## a free-standing (100) film of 6 cation layers cut from brookite (Pbca) TiO2, indexed on a 9.2 × 5.4 × 5.1 Å cell, in-plane lattice relaxed, with areas as cut, bare
LDA on r²SCAN+rVV10 geometries results
remark: not checked against measurements; these methods wrongly put other TiO2 phases below rutile
energy relative to the bulk rutile (P42/mnm) phase: 316.1 meV per cation
energy of the crystal that it was cut from relative to the bulk rutile (P42/mnm) phase: -31.7 meV per cation